DFT results

compound, space group, functional, average Ir-site bond length (10 nearest neighbors) [angstrom]
PtIr7Ge7Si, Cm, GGA-PBEsol, 2.701
Ir2GeSi, P21/m, GGA-PBEsol, 2.679